Task: estimate the HSE06 on r2SCAN+rVV10 geometries result for a vacancy of oxygen at the 180-degree domain wall on (010) in polar orthorhombic (Pca21) HfO₂ (with the tetragonal pattern kept and the polar layers in register, charge +1, defect at (0.25, 0.25, 0.25) of the non-polar parent's cell, 4-fold O site, one defect per 53 Å² of wall, wall moving with oxygen staying in its cation tetrahedron) (remark: not checked against measurements).
Answer: total barrier to moving the same area of domain wall with no defect present 0.254 eV

Task: estimate the LDA on r2SCAN+rVV10 geometries result for Mg on the Ti site at the 180° ferroelectric domain wall on the (100) plane in tetragonal BaTiO₃ (with a and b clamped to SrTiO3, charge -2, defect at (0.5, 0.5, 0.5) of the non-polar parent's cell, one defect per 65 Å² of wall, wall moving held flat) (remark: not checked against measurements; may not be converged with the cell's length).
Answer: total barrier to moving the same area of domain wall with no defect present 0.378 eV

Task: estimate the PBEsol on r2SCAN+rVV10 geometries result for Y in place of Hf at the 180° domain wall on (010) in polar orthorhombic (Pca21) HfO2 (with the tetragonal pattern kept and the polar layers in register, at +1% biaxial strain across the polar axis, charge -1, defect at (0, 0, 0) of the non-polar parent's cell, one defect per 53 Å² of wall, wall moving with oxygen staying in its cation tetrahedron) (remark: not checked against measurements).
Answer: total barrier to moving the same area of domain wall with no defect present 0.288 eV

Task: estimate the r2SCAN+rVV10 result for Sc in place of Al paired with a vacancy of N at the 180° domain wall on (21-30) in wurtzite AlN (an IDB* with a kink every 2½ cells, whose step moves those kinks, charge +1, defect at (0.333, 0.667, 0) and (-0.333, 0.333, 0) of the non-polar parent's cell, one defect per 123 Å² of wall) (remark: not checked against measurements).
Answer: total barrier to moving the same area of domain wall with no defect present 1.518 eV